DFT results

Compound & Symmetry & Case & Method & Result \\
\hline
Ba5(BO3)3Cl & C222_1, no. 20 & (110) facet & r²SCAN & surface energy 0.7 J/m2 \\
Fe11Co5 & P4/mmm, no. 123 & - & r²SCAN & magnetic moment 2.4 Bohr magnetons per atom \\
Pb2CdTeO6 & C2/c, no. 15 & - & HSE & atomic volume 14 Å3/atom \\
DyWB4 & Pbam, no. 55 & - & r²SCAN+rVV10 & compression modulus 236 GPa \\
Mg2Te3O8 & C2/c, no. 15 & - & G₀W₀@r²SCAN (with r²SCAN's spin-orbit coupling added) & calculated min. direct gap (G0W0, incl. SOC) 5.70 eV; calculated G0W0+SOC direct–fundamental gap difference 0.10 eV \\
Ba3Pt2Sb3 & Cmcm, no. 63 & (010) facet, slab: large & the study of adsorption in BEEF-vdW (on RPBE's structures) & BEEF-vdW ensemble standard deviation of the OH adsorption energy 0.33 eV; BEEF-vdW ensemble standard deviation of the OOH adsorption energy 0.43 eV; Bayesian error estimate σ for the difference in OH and OOH adsorption energies (BEEF-vdW) 0.18 eV \\
Ba2LuSbO6 & Fm-3m, no. 225 & - & the study of doping limits (r²SCAN, against HSE06's band edges) & n-type pinning energy below the CBM 1.409 eV; p-type Fermi-level pinning energy above the valence-band maximum 0.74 eV \\
Lu2Si2O7 (lutetium pyrosilicate) & P4_32_12, no. 96 & neutral Si vacancy & r²SCAN & change in total supercell magnetisation on introducing a vacancy 0.00 μB \\